AlCl₃ adsorbed on fluorinated anatase TiO₂(101), with 5.2 terminal F and 5.2 bridging F per nm², coverage 0.86 per nm², intact by ωB97M-V//r2SCAN+rVV10 (remark: not checked against measurements; counts from the monomer, though the vapour can be largely dimers) → Ead (negative values indicate attraction to the surface) -0.97 eV
monoclinic hafnium dioxide, C_O-F_O pair, charge 0, spin 1/2, on the O site with 4 Hf at a mean 2.20 Å and the O site with 3 Hf at a mean 2.08 Å, about C1 symmetry, nucleus: Hf with 6 O at 2.06 to 2.25 Å and 1 C at 2.24 Å, 2.24 Å from the atom with the most spin by PBEsol on HSE06 geometries (remark: this charge is never the stable one) → Voronoi atomic spin population ρ 0.030 electrons
Si3≡Si• dangling bond near the HfO₂/Si(001) interface, 0.6 Å into the Si from interface 1, the upper (001) face of Si against HfO2, total charge 0, reaction: Si-H → bare Si + H in a nearby bond by HSE (remark: one path at one site in one model; this method missed its lab check) → energy barrier from the initial state to the transition state 2.40 eV
a-InGaO (In:Ga = 1:2), H atom (neighbours Ga at 1.63 Å (which has 3 O), In at 2.06 Å (5 O); nearest O at 2.64 and 2.65 Å) at an O vacancy holding one H (charge 0; as H on metal; the missing O was bonded to 2 In and 1 Ga; nearest metals Ga at 1.8 Å, In at 2.2 Å, In at 2.3 Å, Ga at 3.0 Å and Ga at 3.4 Å) by LAK on r2SCAN geometries (remark: not checked against measurements; a learned potential made the glass; this form is never the stable one in HSE06) → ¹H isotropic hyperfine coupling constant 60.3 MHz, A_min(¹H) (hyperfine principal value of smallest magnitude) 56.0 MHz, ¹H hyperfine coupling tensor principal component (intermediate in magnitude) 57.3 MHz, largest-magnitude principal value of the ¹H hyperfine tensor 67.5 MHz
pair of neutral O and Lu atoms in vacuum, lowest electronic state found, relative to the separate atoms by scalar-relativistic CCSD(T) (remark: not checked against measurements) → E_int at R = 0.5 Å 830.6 eV, E_int at R = 0.6 Å 453.0 eV, E_int at R = 0.7 Å 250.0 eV, E_int at R = 0.8 Å 139.0 eV, E_int at R = 0.9 Å 77.36 eV, E_int at R = 1 Å 43.03 eV
the gas-phase reaction SiH4 + HF → SiH3F + H2 by CCSD(T)//PBE0-D3(BJ) (remark: not checked against measurements; the barrier from the reactants' complex may be much higher) → ΔH^‡ at 298 K for one step, referenced to isolated reactants 141.1 kJ mol⁻¹
mixed-dimer (2×4) reconstruction of clean InP(001), reaction CBr4(g) → CBr3* + Br* (dissociative adsorption; CBr3 goes to the In atom and Br to the P atom) at the two atoms of one dimer (bare In and bare P), 2.77 nm² cell by r2SCAN+rVV10 → ZPE(TS) − ZPE(adsorbed state) -0.01 eV, ZPE contribution to the saddle-point energy relative to the separated reactants -0.01 eV, ZPE shift of the initial-state adsorption energy (before reaction) 0.00 eV, zero-point vibrational energy (ZPVE) correction to the reaction energy of the product relative to the separated reactants 0.00 eV
amorphous SiO₂ with 4.1 OH/nm², pinacolborane adsorbed, 1.45 nm² cell by transition-state theory on ωB97M-V//r2SCAN+rVV10 (remark: not checked against measurements; one patch of a glass that a learned potential made; the slab has a lower form) → activation energy of non-dissociative desorption at 250 °C (Arrhenius) 0.93 eV, decadic logarithm of the molecular desorption rate constant in s⁻¹ at 150 °C 6.2, decadic logarithm of the molecular desorption rate constant in s⁻¹ at 250 °C 8.4, decadic logarithm of the molecular desorption rate constant in s⁻¹ at 350 °C 9.8, decadic logarithm of the molecular desorption rate constant in s⁻¹ at 450 °C 10.8
five-coordinate site of α-AlF₃(011̄2), reaction Al* + 3 F* + 3 HNMe2(g) → Al vacancy + Al(NMe2)3(g) + 3 HF(g) at a top Al atom (originally bonded to 5 F), 1.92 nm² cell by RPBE//r2SCAN+rVV10 (remark: r2SCAN+rVV10 missed its lab check on which materials etch) → net reaction energy per atom removed 6.63 eV
an adlayer of atomic F on Si-terminated hexagonal MoSi2(10-11), 1.07 nm² cell by r2SCAN+rVV10//rev-vdW-DF2 (remark: not checked against measurements; the surface itself rearranges) → adlayer formation energy per adsorbate at 3.7/nm², with gas-phase F₂ as the reference state -4.21 eV, adlayer formation energy per adsorbate at 7.5/nm², with gas-phase F₂ as the reference state -4.23 eV, adlayer formation energy per adsorbate at 11.2/nm², with gas-phase F₂ as the reference state -4.23 eV
H interstitial near the amorphous Al₂O₃/amorphous InGaZnO₄ interface, 0.4 Å into the amorphous InGaZnO4 from interface 2, bonded to 1 O at charge +1, bonded to 1 In at charge -1 by HSE (remark: one site in one model; its depth differs with its charge) → net spin magnetic moment in charge state -1 0.00 μ_B, d(H–In), shortest bond of the H atom, q = -1 1.786 Å, IAO partial charge on H (charge state -1) -0.22 e
gas-phase reaction Ru(tmm)(CO)2 + Si(CH3)(OSiH3)3 → Ru(Si(OSiH3)3)(CH3)(tmm)(CO)2, second reactant: a molecular model of a methyl; surface modeled: a low-k organosilicate; tmm: trimethylenemethane by ωB97M-V//ωB97X-D3(BJ) (remark: not checked against measurements) → singlet TS enthalpy relative to isolated reactants (T = 298 K) 23.5 kJ mol⁻¹
N_O in low-density a-InGaZnO₄ (5.53 g/cm³), charge 0, with N bonded to Ga at 1.85 Å, Ga at 1.87 Å, Ga at 1.88 Å by r²SCAN (remark: a learned potential made the glass) → Bader effective charge of that N -1.24 e
OH⁻ attack on a Ge(OH)F₂-OGe(OH)₃ cluster representing GeO₂ with Ge–O bond rupture in aqueous medium, 3 further explicit waters, etchant at 1 mol/L, associative path by PBE0-D3(BJ)/SMD//B3LYP-D4 (remark: this method missed its lab check) → G_rel of the fifth TS (2 H transfers) at 25 °C, referenced to the free reactants -39.8 kJ mol⁻¹, free-energy difference at 25 °C (fifth intermediate, an adduct, minus separated reactants) -57.3 kJ mol⁻¹, ΔG‡ of the Ge-O bond-breaking transition state TS6 with respect to the separated reactants at 25 °C -56.6 kJ mol⁻¹, ΔG(separated reactants → product complex) at 25 °C -92.0 kJ mol⁻¹
amorphous Si₃N₄ film surface with NH₂ and NH site densities of 4.3 and 4.3 nm⁻², respectively, reaction N-H* + Ru(dmpd)2 → N-Ru(dmpd)* + Hdmpd (Ru(dmpd)2 = bis(2,4-dimethylpentadienyl)ruthenium) at a full inhibitor layer of acetic acid (bound by AcOH + NH2* → C2H3O2* + NH3; 4.3 per nm²), less one molecule per cell,, 1.16 nm² cell by r2SCAN+rVV10 (remark: not checked against measurements; a spectator ligand has slipped on or left its metal; its edge-sharing tetrahedra may be unusually reactive; one patch of a glass that a learned potential made; the slab has a lower form) → apparent activation energy relative to the separated reactants 2.19 eV, activation barrier from the adsorbed state 3.08 eV, ΔETS = ETS(with inhibitor) − ETS(without inhibitor), best site on each surface 1.90 eV, ΔEr for forming the adsorbed products from the non-interacting reactants 1.16 eV
CH₃–Si(111) with 100% coverage of the atop sites, O atom (in CO2; bonded to C, and to Si of the surface) of reacted CO2 (turned into C2H3O2 (with CH3 from the slab, on Si)), coverage 0.87 per nm² by PBEsol ΔSCF on r2SCAN+rVV10 geometries (remark: not checked against measurements; other products may be lower) → O 1s binding energy shift relative to O bonded to C in gas-phase CO₂ -4.80 eV